Calculated properties

* lithium yttrium bromide (LiYBr₄) in P2/m, No. 10: r2SCAN + spin-orbit coupling valence spin splitting 0.00 meV, valence spin splitting coefficient α 0.00 eV Å, conduction spin splitting 0.00 meV, conduction spin splitting coefficient α 0.00 eV Å
* CdI2-type magnesium dichloride: r2SCAN + spin-orbit coupling valence spin splitting 0.00 meV, valence spin splitting coefficient α 0.00 eV Å, conduction spin splitting 0.00 meV, conduction spin splitting coefficient α 0.00 eV Å
* C₇H₁₅ClN₂O in P2₁, No. 4: r2SCAN + spin-orbit coupling valence spin splitting 2 meV, conduction spin splitting 1 meV
* Ac₃O₄At in P4/mmm, No. 123: r2SCAN + spin-orbit coupling valence spin splitting 0.00 meV, valence spin splitting coefficient α 0.00 eV Å, conduction spin splitting 0.00 meV, conduction spin splitting coefficient α 0.00 eV Å
* potassium sodium indium antimonide (K₂NaInSb₂) in Cmce, No. 64: r2SCAN + spin-orbit coupling valence spin splitting 0.00 meV, valence spin splitting coefficient α 0.00 eV Å, conduction spin splitting 0.00 meV, conduction spin splitting coefficient α 0.00 eV Å
* Ag₂HgGeTe₃Se in Cm, No. 8: r2SCAN + spin-orbit coupling valence spin splitting 22 meV, valence spin splitting coefficient α 1.4 eV Å, conduction spin splitting 21 meV, conduction spin splitting coefficient α 0.70 eV Å
* Na₅SbS₄Br₂ in Amm2, No. 38: r2SCAN + spin-orbit coupling valence spin splitting 0.00 meV, conduction spin splitting 0.00 meV
* rubidium aluminium sulfate in P-3m1, No. 164: r2SCAN + spin-orbit coupling valence spin splitting 0.00 meV, valence spin splitting coefficient α 0.00 eV Å, conduction spin splitting 0.00 meV, conduction spin splitting coefficient α 0.00 eV Å